Simulation summary

- non-crystalline HfSiO$_4$, reaction Hf-O + H2S → Hf-SH + H-O of one molecule with one Hf-O bond, scission of one 1.97 Å bond chosen for its low-energy product, with 6 O around the attacked hafnium and 2 Hf subtending 107° at the leaving oxygen: r²SCAN+rVV10 (remark: a learned potential made the glass; other bonds change too; the attacked bond doesn't fully break) zero-point energy (ZPE) contribution to the transition state energy, referenced to the isolated molecule and the empty glass 0.02 eV, ΔZPE of reaction (vs. free molecule + bare glass) 0.15 eV
- alpha-Al$_2$O$_3$, N–Cu complex (N$_\text{O}$–Cu$_\text{i}$), charge -1, spin 1/2, about C1 symmetry, nucleus: O with 4 Al at 1.85 to 2.00 Å, 1.9 Å from the atom with the most spin: PBEsol on HSE06 geometries (remark: this charge is never the stable one) ¹⁷O hyperfine coupling (A$_{xx}$ + A$_{yy}$ + A$_{zz}$)/3 -37.2 MHz, anisotropic part b of the ¹⁷O hyperfine interaction (A∥ = a$_{iso}$ + 2b) -1.71 MHz, eQV_zz/h at the ¹⁷O nucleus 2.31 MHz, net spin within the atom's Voronoi cell 0.016 electrons
- Mn_4 cluster on TiN(111) with F at 100% of the next-layer N sites, lowest total energy among the structures sampled, no cluster-surface reaction: PBEsol (remark: the same calculation in r2SCAN+rVV10 missed its lab check; rests on an intact structure that is metastable against reacting with the surface; an idealized termination) cluster binding energy per atom vs. separated adatoms on the surface (positive = bound) 1.45 eV, energy required to detach a single atom from the cluster onto the bare surface as an isolated adatom 2.45 eV, average energy per atom needed to remove all atoms of the cluster from the surface to vacuum as free atoms 1.56 eV, dissociation energy into adsorbed 2-atom and 2-atom clusters 3.28 eV
- Si dangling bond backed by three Si atoms near the interface of SiO$_2$ on Si$_{0.75}$Ge$_{0.25}$(001) under strain to Si, 0.8 Å into the Si0.75Ge0.25 from interface 2, total charge +1, reaction: Si-H → H in one of that atom's back bonds: HSE06 + transition-state theory with a kT/h prefactor (remark: one path at one site in one model; the products have a lower arrangement; this method missed its lab check) log10 of the reverse-reaction rate per second with zero-point vibrational energy correction, 125 °C 10.0, log10 of the reverse-reaction rate per second with zero-point vibrational energy correction, 400 °C 11.4
- Si$_3$H$_8$* → SiH$_3$SiHSiH$_3$* + H* step on Si-terminated t-WSi$_2$(112) at a N(CH$_3$)$_2$ precoverage of 4.0 nm⁻², lateral cell area: 1.24 nm²: r²SCAN+rVV10//rev-vdW-DF2 (remark: not checked against measurements) Δ$_r$E for separately adsorbed species -0.43 eV
- Ta$_4$N$_5$ [I4/m], Zn in an interstitial position: r2SCAN (remark: not checked against measurements) Zn defect formation energy (reference: elemental bulk Zn) 2.26 eV
- amorphous InGaZnO$_4$ with a surface OH density of 6.9 nm⁻², reaction OH* + aniline → NHPh* + H2O (surface group's replacement), lateral cell size 1.16 nm²: r²SCAN+rVV10 (remark: one patch of a glass that a learned potential made; other bonds change too) d_Ga–N (newly formed bond, final state) 1.87 Å
- aqueous [Ce(C2H3O2)2(H2O)6]²⁺, bicapped square antiprismatic, singlet, ligand bound by 4 carboxyl O; ligand, in any protonation state: acetate: B3LYP-D4/C-PCM with no outer waters highest normal-mode frequency (harmonic) 3828 cm⁻¹